First-principles data

A (1 0 0)-oriented surface of CoCuGe2 (Pmn21) (5.2 Å film) was studied in r2SCAN meta-GGA, where its density of states within about 0.2 eV of the Fermi level equals 0.499 states/eV per atom.

A thin (0001)-oriented layer of ThCd3 (about 10 Å thick, with Ag for the outermost Cd) was studied in r2SCAN+SOC (remark: doubtful), where its density of states within about 0.2 eV of the Fermi level equals 0.790 states/eV per atom.

A (1 1 0)-oriented surface of Cu3Zn (Pmmm) (4.2 Å film) was studied in DFT (PBEsol) (remark: doubtful), where its density of states within about 0.2 eV of the Fermi level equals 0.448 states/eV per atom.

Ru2CoAl3 (Cmmm) was studied in DFT (PBEsol), where its density of states within about 0.2 eV of the Fermi level equals 0.746 states/eV per atom, its shear modulus (Hill average) equals 113.5 GPa and its Young's modulus (Hill average) equals 288.3 GPa.

Within DFT-LDA, a nanosheet of VGe2As (R3m) (1 layer) is found to have a density of states within about 0.2 eV of the Fermi level of 0.424 states/eV per atom.

Pd (Fm-3m) was studied in PBE+D2, where its density of states within about 0.2 eV of the Fermi level equals 2.123 states/eV per atom and its mean Fermi velocity equals 2.930 10⁵ m/s.

Within DFT (PBE), a thin (010)-oriented layer of titanium monosilicide (TiSi) (about 12 Å thick, with V for the outermost Ti) is found to have a density of states within about 0.2 eV of the Fermi level of 0.798 states/eV per atom.

Within DFT (PBEsol), the (10-10) surface of CoPd (P63/mmc) (4.6 Å film) is found to have a density of states within about 0.2 eV of the Fermi level of 1.396 states/eV per atom, a spin polarisation near the Fermi level of -77.57 % and a largest spin moment on one atom of 1.958 μB.